WC run on Au₃Rb₂CsSb₂ in R3̄m finished: Debye temperature from elastic constants = 118.0 K